Calculated properties

interstitial H at the coincidence interface of Pnma NiSi(010) with Ta-terminated WC-type TaN(0001), most stable site, one solute atom per 1.42 nm², matched at 5:19 surface cells, rotated by 7.4°, TaN strained by 3.5% and -3%
functional: r2SCAN
remark: an idealized interface, with no sites tried inside the TaN
distance between the hydrogen solute and its closest tantalum neighbor: 1.90 Å
distance between the hydrogen solute and its closest nickel neighbor: 2.43 Å
distance between the hydrogen solute and its closest silicon neighbor: 2.43 Å
Bader charge of the H solute: -0.61 e
Voronoi cell volume of the H solute: 10.2 Å3